Simulation summary

am-HfO2 with a surface F concentration of 6.7 at./nm², C atom (bonded to 3 H and In; C-In 2.14 Å) of intact adsorbed InMe3, coverage 0.84 per nm² | HSE06 ΔSCF on r2SCAN+rVV10 geometries (remark: its lab check passed, but had no case like this; one small patch, and a learned potential made the glass; the surface is metastable, as it has a lower form) | EB(C 1s) (adsorbate-free surface E_vac = 0, calibrated to one experimental line) 288.91 eV